Computed values

BaCu2TiTe3Se (P1)
functional: r2SCAN
mass density: 5.288 g cm⁻³
average nearest-neighbor distance ⟨dNN⟩: 2.634 angstrom
length of lattice vector a: 6.713 angstrom
b lattice parameter: 6.737 angstrom
lattice constant c: 6.812 angstrom
avg. NN distance at the Te site (3 neighbors): 2.644 angstrom

Sr₂CuAg (P4/mmm)
functional: r2SCAN
mass density: 5.144 g cm⁻³
average nearest-neighbor distance ⟨dNN⟩: 3.291 angstrom
length of lattice vector a: 3.818 angstrom
lattice constant c: 7.676 angstrom
avg. NN distance at the Cu site (8 neighbors): 3.270 angstrom

Sc₂PbSnO₆ (R3̄)
functional: PBEsol
mass density: 6.051 g cm⁻³
average nearest-neighbor distance ⟨dNN⟩: 2.087 angstrom
length of lattice vector a: 5.668 angstrom
lattice constant c: 15.15 angstrom
avg. NN distance at the Sc site (6 neighbors): 2.147 angstrom

Mg₃TaNb₂Pt₆ (Cmmm)
functional: r2SCAN
mass density: 14.07 g cm⁻³
average nearest-neighbor distance ⟨dNN⟩: 2.777 angstrom
length of lattice vector a: 4.071 angstrom
b lattice parameter: 12.23 angstrom
lattice constant c: 7.632 angstrom
average distance from Ta to its 12 nearest neighbors: 2.836 angstrom

TaRhPtCu (F-43m)
functional: r2SCAN
mass density: 15.36 g cm⁻³
average nearest-neighbor distance ⟨dNN⟩: 2.671 angstrom
length of lattice vector a: 6.168 angstrom
avg. NN distance at the Pt site (8 neighbors): 2.671 angstrom

Pd₂Pt₂Al (C2/m)
functional: PBEsol
mass density: 14.38 g cm⁻³
average nearest-neighbor distance ⟨dNN⟩: 2.698 angstrom
length of lattice vector a: 8.581 angstrom
b lattice parameter: 3.929 angstrom
lattice constant c: 6.037 angstrom
conventional unit-cell parameter β: 134.4 °

MgAgZn₂ (I4/mmm)
functional: r2SCAN
mass density: 6.814 g cm⁻³
average nearest-neighbor distance ⟨dNN⟩: 2.821 angstrom
length of lattice vector a: 4.026 angstrom
lattice constant c: 7.906 angstrom
avg. NN distance at the Ag site (12 neighbors): 2.830 angstrom

Zn₂SnGeP₄ (I4̄)
functional: r2SCAN
mass density: 4.360 g cm⁻³
average nearest-neighbor distance ⟨dNN⟩: 2.372 angstrom
length of lattice vector a: 5.548 angstrom
lattice constant c: 11.04 angstrom
avg. NN distance at the Zn site (4 neighbors): 2.374 angstrom